Computed values

hydroxylated α-quartz SiO2(10-10) with 7.6 vicinal silanols nm⁻², etch step (*O)3Si(OH) + HF(g) + H2O(g) → (*O)2SiF(OH) + *OH + H2O(g) (HF breaking the Si-O back bond, with H2O as the proton's relay), simulation cell of 1.31 nm²; HSE06-D3(BJ)//r2SCAN+rVV10; vacuum-aligned lowest unoccupied level of the product slab, free of gaseous products: -1.87 eV
Si0.5Ge0.5(100)-(2×1), with one Cl on each dimer atom, etch step (*Ge)2GeCl2 → the surface without it + GeCl2(g) (GeCl2 leaving; once the site has reacted with 1 HCl), at the Ge that starts bonded to Cl at 2.17, Cl at 2.18, Ge at 2.45 and Ge at 2.46 Å, whose 2.45 Å bond breaks, whose 2.46 Å bond breaks, 1.22 nm² cell; rev-vdW-DF2//r2SCAN+rVV10 (remark: not checked against measurements; includes the strain of a crowded layer; one random arrangement of the alloy); ΔE to the adsorbed products, before desorption: 0.71 eV
rock-salt MgO with 1 Ti and 2 Li on Mg sites in a 16-formula-unit supercell, most stable ordering identified (I4/mmm), optimized at zero stress; r2SCAN+rVV10 (remark: not checked against measurements); effective coordination number (ECoN) of Mg: 5.9; greatest distance of any Mg atom from its ideal site: 0.08 Å; ⟨Ti–X⟩ bond length: 1.969 Å; d_min of Ti bonds: 1.960 Å; effective coordination number (ECoN) of Ti: 6; greatest distance of any Ti atom from its ideal site: 0.00 Å
interstitial H in amorphous Sn-Zn oxide (Sn:Zn = 1:1), 155-atom sample no. 4, Fermi level at the conduction band minimum, against ½H2; HSE06 (relaxed in HSE06) (remark: a learned potential made the glass; the activation energy is too high, to judge by measurements on In-Ga-Zn oxides); E_f + E_m (lowest formation energy, long-range migration barrier), q = +1: 0.04 eV
O_i near the a-HfO2/a-SiO2 interface, 5.3 Å from interface 1 in a-HfO2, bonded to 2 O for q = +2 and to 3 Hf for q = -2; DFT (r2SCAN) (remark: one site in one model; shallow levels aren't counted; the defect moves or rebonds away from this site); q(E_F = E_VBM), a-HfO2: 2 e; stable charge state with the Fermi level at the conduction band minimum of a-HfO2: -2 e
reaction Ru(C6H6)(chd)* → Ru(chd)* + C6H6* on Ru(10-15) precovered with 5.9 CO per nm², 1.69 nm² cell, chd: 1,3-cyclohexadiene; harmonic transition-state theory on r2SCAN+rVV10//rev-vdW-DF2 (remark: the same calculation in rev-vdW-DF2 missed its lab check on clean surfaces' barriers; the barrier may be too high, as the path starts above the reactants' lowest state; any barrier to entering the layer is left out; may be too fast, as any rise to the separated fragments isn't counted); log10 of the reactive uptake coefficient at 300 °C, excluding site blocking by the layer: 0.0
gas-phase dissociative attachment (e + MgCl(NiPr2) → NiPr2 + MgCl⁻); ωB97M-V//ωB97X-D3(BJ) (remark: not checked against measurements); 0 K thermochemical threshold energy: 1.51 eV
bcc Mo bicrystal containing interstitial S at an asymmetric Σ75 boundary, (3 -4 0)∥(2 -11 10), misoriented by 52.2°, 93 sites prescreened with a machine-learned potential, this one at rank 85 from the most stable, 0.67 solute atoms per square nanometre; DFT (PBEsol) (remark: not checked against measurements; the solute changed the boundary's structure); E_seg relative to the most stable site in bulk Mo (negative if bound): 0.55 eV
substrate-free HfO2 film with a thickness of 8 cation layers, cut parallel to the (101) plane of the polar Pca21 crystal, polar axis: c, adsorbed H2O: 4 per face, cell area: 36 Å²; r2SCAN+rVV10 (remark: not checked against measurements; it may have no barrier to the lower form; some molecules are loosely bound and turn easily; sensitive to the arrangement of H; only metastable); vacuum level on the side the polarization points toward minus that on the opposite side: -1.37 eV
O/Al(111) at a coverage of 21.8 atoms/nm², recoil ejection of AlO from the surface, AlO with its shared ligands kicked outward normal to the surface, its Al bonded to 4 surface Al and 3 surface O atoms, its O atoms making 2 bonds to surface Al, Al 0.66 Å under the uppermost atom, 0.83 nm², 0 K, one run at 15.28 eV recoil; r2SCAN molecular dynamics; E_k of AlO normal to the surface (t = 6.63 fs): 13.62 eV; E_k of AlO normal to the surface (t = 13.69 fs): 11.33 eV; E_k of AlO normal to the surface (t = 20.09 fs): 9.21 eV; E_k of AlO normal to the surface (t = 28.7 fs): 6.67 eV; E_k of AlO normal to the surface (t = 39.49 fs): 4.44 eV; E_k of AlO normal to the surface (t = 50.92 fs): 3.14 eV
amorphous InGaZnO_x (In/Ga/Zn molar ratio 2/1/1), Ga atom (bonded to 4 O; to 5 O without the defect; 2.30 Å from the defect) at an O vacancy (charge +2; the missing O was bonded to 1 In, 2 Ga and 1 Zn; nearest metals In at 1.9 Å, Ga at 2.2 Å, Zn at 2.2 Å, Ga at 2.3 Å and Zn at 2.9 Å); DFT (r2SCAN) (remark: such values missed their lab check; a learned potential made the glass); ⁷¹Ga C_Q: -12.0 MHz; EFG tensor asymmetry: 0.64
gaseous FeCpMe(CO), name: carbonyl(cyclopentadienyl)(methyl)iron; G0W0@ωB97X-D3(BJ)//ωB97X-D3(BJ) (remark: not checked against measurements); binding energy of occupied level 19 counted down from the HOMO, degenerate levels counted once: 14.1 eV; binding energy of occupied level 20 counted down from the HOMO, degenerate levels counted once: 15.5 eV; binding energy of occupied level 21 counted down from the HOMO, degenerate levels counted once: 15.6 eV; binding energy of occupied level 22 counted down from the HOMO, degenerate levels counted once: 15.9 eV; binding energy of occupied level 23 counted down from the HOMO, degenerate levels counted once: 17.8 eV; binding energy of occupied level 24 counted down from the HOMO, degenerate levels counted once: 18.2 eV
oxidative attack of HO2⁻ on the Si–Si bond of the Si(SiH3)F2–SiH3 cluster model of Si in water, cluster-continuum, 1 added explicit waters, etchant at 1 M, stepwise oxidative path; ωB97M-V/SMD//B3LYP-D4 (remark: this method missed its lab check; with so few waters the separated reactants lie too high, so the etchant seems too reactive); electronic energy of the fourth transition state relative to the separated reactants (2 Si-O bonds form, Si-Si breaks, O-O breaks and H transfer): -87.1 kJ/mol; product complex (PC) electronic energy relative to infinitely separated reactants: -676.6 kJ/mol
the reaction Al(CH3)2Cl* + NiCl2* → Al(CH3)2Cl2* + NiCl* on Al-terminated Ni2Al3(10-11); RPBE//rev-vdW-DF2 (remark: a lower path, on which other bonds change too, may exist); transition-state energy relative to the separately adsorbed reactants: 1.05 eV
amorphous InGaZnO_x (In/Ga/Zn molar ratio 3/1/2), O atom (bonded to 3 In and 1 Ga; 3.69 Å from the defect) at interstitial H (charge -1; as a hydroxyl; nearest metals Ga at 2.6 Å, In at 2.7 Å, In at 2.7 Å, Zn at 2.8 Å and Zn at 2.8 Å); DFT (r2SCAN) (remark: such values missed their lab check; a learned potential made the glass; metals trap two of the electrons, and in HSE06 such forms are almost never as stable as charge +1; includes a lasting rearrangement of the glass); ¹⁷O C_Q: 2.47 MHz; EFG tensor asymmetry: 0.42
bare Ni(111) substrate, ordered monolayer of the sulfonic acid C8H18O3S (R-SO3H → RSO3* + ½ H2, R = octyl), Γ = 4.81 molecules nm⁻², 1/cell; rev-vdW-DF2; number of gauche defects in the tails: 0 per cell; mean number of adsorbate–substrate bonds: 2 per molecule; average distance from the adsorbate's O to the surface Ni atoms it is bonded to: 1.96 Å
reaction Al(CH3CH(CH2)CH3)3Cl* + Cu* → Al(CH3CH(CH2)CH3)2Cl* + Cu(CH3CH(CH2)CH3)* on Al/Cu-terminated θ-CuAl2(101); r2SCAN+rVV10//rev-vdW-DF2 (remark: the same calculation in rev-vdW-DF2 missed its lab check; only an estimate, as no saddle converged); transition-state energy relative to the separately adsorbed reactants: 0.54 eV
hexagonal lanthanum oxide [P-3m1, no. 164], Al-H pair (Al(La)–H(i)), charge 0, spin 1/2, about C1 symmetry, nucleus: H with 1 O at 0.98 Å and 3 La at 2.69 to 2.92 Å, part of the defect, 2.69 Å from the atom with the most spin; hybrid DFT (HSE06) (remark: this charge is never the stable one; the cell is far too small for this state); ¹H isotropic hyperfine coupling constant: 0.23 MHz; ¹H anisotropic hyperfine constant b (A∥ = a + 2b): 0.80 MHz; N↑ − N↓ in the atom's Voronoi cell: 0.003 electrons
iridium (Ir) [Fm-3m, no. 225], random distribution of Ti on the Ir sublattice, mean over directions with stationary atoms, 5.8 defects for every 100 sites of the host lattice; PBEsol + Kubo-Greenwood (remark: spin-orbit coupling, which is left out, would probably raise it); residual electrical resistivity: 18.5 micro-ohm cm; residual resistivity per unit defect concentration: 3.2 μΩ cm per % of sites
beta-gallium oxide, Zn-H pair (Zn(Ga)–H(i)), gallium site having 4 oxygen neighbours, mean distance 1.84 Å, excess of spin-up over spin-down worth 1 μB at charge +1 and 0 μB at charge 0; HISS (remark: such values missed their lab check); 0 K emission peak width (FWHM) for capture of a CBM electron by the +1 charge state: 0.61 eV
Be/Sn co-substituted AlN in the layered hexagonal phase, kept flat, with cation-site fractions of 8.33% and 8.33%, respectively, 0 GPa, Al40Be4Sn4N48 quasirandom supercell, single configuration; DFT (r2SCAN) (remark: not checked against measurements); ΔE relative to wurtzite: 262.1 meV per formula unit
Cl_S-doped wurtzite CdS (P63mc, 6.25% of S sites, 1.2×10²¹ cm⁻³), periodic dopant array, charge state q = 0, cell fixed to the undoped r2SCAN+rVV10 lattice, no SOC; LAK on r2SCAN geometries (remark: the same calculation in HSE06 missed its lab check); increase in the optical gap ΔE_g,opt (undoped host, rigid bands, equal electron density): 1.521 eV; rigid-band electron optical effective mass of the undoped host at equal carrier density: 0.508 m_e; unscreened Drude plasma frequency of the pure host with equivalent rigid-band electron doping: 1.84 eV
near-interface N vacancy complexed with 2 H atoms for Si3N4 on the polar faces of GaN, in the GaN, 6.0 Å away from interface 2 with Si3N4, nitrogen face (000-1); hybrid DFT (HSE06) (remark: one site in one model; shallow levels aren't counted; its depth differs with its charge); equilibrium charge state with E_F = E_VBM of GaN: 3 e; equilibrium charge state with E_F at the conduction band edge of GaN: -1 e
gaseous YCl2(NiPr2)⁻, doublet, rearranged, anion of: dichloro(diisopropylamido)yttrium; ωB97X-D3(BJ); zero-point energy: 5.339 eV
8-formula-unit perovskite BaTiO3 cell containing 1 Mg and 2 Nb in place of Ti atoms, stress-free monoclinic Cm phase, most stable ordering found, pseudocubic frame with a ≤ b ≤ c; DFT-LDA (remark: the same calculation in r2SCAN+rVV10 missed its lab check; the cell is polar, so this may be a frozen ferroelectric's response); soft TO mode frequency for E ∥ a: 95 1/cm; b-axis soft-mode frequency: 95 1/cm; soft-mode frequency along the c axis: 117 1/cm; soft-mode fraction of the ionic dielectric tensor component ε_ion,aa: 0.15; fraction of the b-axis ionic permittivity due to the soft mode: 0.15; relative contribution of the soft mode to the lattice dielectric constant along c: 0.65
a-Ga-Zn-O (cation ratio Ga:Zn = 2:1), O atom (bonded to 2 Ga and 1 Zn; 3.27 Å from the defect) at an O vacancy holding one H (charge -1; as H on metal; the missing O was bonded to 2 Ga and 1 Zn; nearest metals Zn at 1.8 Å, Ga at 1.8 Å, Ga at 2.4 Å, Ga at 3.0 Å and Ga at 3.2 Å); LAK on r2SCAN geometries (remark: such values missed their lab check; a learned potential made the glass; it may ionize in a larger cell; metals trap two of the electrons); ¹⁷O C_Q: 3.94 MHz
CuAu-I ordered InGaAs2 [P-4m2], Be on Ga's site next to interstitial H, In and Ga in alternate (001) planes (the real alloy is mostly random), charge 0, Cs symmetry, local vibrational mode: the highest of 6, mainly a stretch of As-H; DFT (r2SCAN) (remark: the cell may be too small); Δω_harm (H→D at the defect): -587.1 1/cm; ratio of harmonic wavenumbers before and after replacing the H atom in the defect with deuterium: 1.405
CaMgSi2O6 (amorphous), one He atom, lowest-energy site in one cell, centered 2.59 Å from the nearest atom of the pristine glass, shortest contact He–Ca 2.60 Å; PBE0-D3(BJ) on r2SCAN+rVV10 geometries (remark: not checked against measurements; a learned potential made the glass); incorporation energy relative to the isolated gas species (negative if bound): 0.05 eV
single Co atom adsorbed on the Au(111) surface at a biaxial tensile strain of 3%; r2SCAN+rVV10 (remark: not checked against measurements); lowest hopping diffusion barrier: 0.109 eV; barrier for replacement of a surface-layer atom by the adatom (exchange process): 0.434 eV
4H-silicon carbide, Mg-Mg pair (MgSi–MgSi), 4H polytype, charge +1, spin 5/2, on the hexagonal site of Si and the quasi-cubic site of Si, about Cs symmetry, nucleus: C with 4 Si at 1.88 to 1.89 Å, 5.58 Å from the atom with the most spin, mean of 2 alike; hybrid DFT (HSE06); ¹³C hyperfine A-tensor eigenvalue closest to zero: 0.76 MHz; intermediate-magnitude principal value of the ¹³C hyperfine tensor: 1.50 MHz; ¹³C hyperfine principal value A_zz (largest in magnitude): 7.32 MHz; core-polarization contribution to the ¹³C isotropic hyperfine coupling constant: -2.70 MHz
SiGe (F-43m) with 6.25% of the Ge atoms replaced by V (1.5×10²¹ cm⁻³), ordered alloy, neutral dopants in a periodic supercell, undoped r2SCAN lattice parameters, without SOC; DFT (r2SCAN) (remark: not checked against measurements; one dopant per cell can't show mixed charge states); number of mobile holes per impurity atom: 1
InGaZnO4 (R3m) with As on 11.1% of the Zn sites (1.4×10²¹ cm⁻³), crystal with Ga and Zn in separate layers, periodic array of neutral dopants, at the undoped r2SCAN lattice, site symmetry 1, no spin-orbit coupling; DFT (r2SCAN) (remark: the same calculation in HSE06 missed its lab check; another form is close in energy, and other methods may prefer it); increase in the optical gap ΔE_g,opt (undoped host, rigid bands, equal electron density): 1.350 eV; rigid-band electron optical effective mass of the undoped host at equal carrier density: 0.467 m_e; unscreened Drude plasma frequency of the pure host with equivalent rigid-band electron doping: 2.01 eV